Simulation summary

Compound & Space group & System & Theory & DOS at E$_F$ [states/eV per atom] \\
\hline
IrMn$_6$Pt & P-6m2 & +1.5% biaxial strain in the (0001) plane, other dimensions held & r2SCAN meta-GGA & 0.843 \\